{"formula": "Ba2TiRuO6", "sg": "No. 65", "xc": "HSEsol", "maximum site-projected spin moment [Bohr magnetons]": 1.118}
{"formula": "EuCl2 (010) surface", "sg": "No. 62", "case": "d_slab = 4.4 Å", "xc": "GGA-PBEsol", "maximum site-projected spin moment [Bohr magnetons]": 6.872}
{"formula": "Sr2Ru3O8", "sg": "No. 12", "xc": "HISS", "maximum site-projected spin moment [Bohr magnetons]": 1.453}
{"formula": "CuSiF6", "sg": "No. 2", "xc": "r2SCAN meta-GGA", "maximum site-projected spin moment [Bohr magnetons]": 0.826}